First-principles data

* Cu(111) (bare) versus SiOCH, represented by methylated amorphous SiO$_2$ with 2.8 Si–CH$_3$ and 1.4 OH per nm², initial uptake of TaCl5 after the inhibitor (dimethylamino)trimethylsilane (100 Pa; a layer with a one-molecule gap in each cell wherever it stays, which leaves SiOCH with none), under 10 Pa of precursor: transition-state theory on optB88-vdW//r²SCAN+rVV10 (no better than guessing on published processes) (remark: r2SCAN+rVV10 missed its lab check on sticking probabilities; first steps on ideal surfaces, not a film's selectivity; one patch of a glass that a learned potential made; the limits are for a further step that takes 1 s or no time; the slab may have a lower form; this approach missed its lab check on selectivity) lower limit of the common logarithm of the Cu(111)-to-SiOCH uptake-rate ratio at 250 °C -4.2, lower limit of the common logarithm of the Cu(111)-to-SiOCH uptake-rate ratio at 400 °C -6.0, lower limit of the common logarithm of the Cu(111)-to-SiOCH uptake-rate ratio at 550 °C -7.1, upper bound on log10 of the uptake-rate ratio, Cu(111) to SiOCH, at 250 °C 0.6, upper bound on log10 of the uptake-rate ratio, Cu(111) to SiOCH, at 400 °C 1.3, upper bound on log10 of the uptake-rate ratio, Cu(111) to SiOCH, at 550 °C 1.6